Calculated properties

Q: What does the study of a defect (r2SCAN, against HSE06's band edges) give for a vanadium dopant on a boron site in B₄C [Cm]?
A: The energy of formation of the defect with the Fermi energy at the gap centre, in the growth limit that favours it is 4.10 eV.

Task: estimate the r2SCAN+rVV10 result for DyBiSe₃ [R3m].
Answer: formation energy from the elements -1.28 eV/atom

Q: What does r²SCAN give for ErFeIr(0 0 1) [Imma]?
A: The surface energy per unit area is 1.98 J/m^2.

Task: estimate the r²SCAN result for Ti₃W₂MoB₄ [Amm2].
Answer: modulus of rigidity 204 GPa and E 487 GPa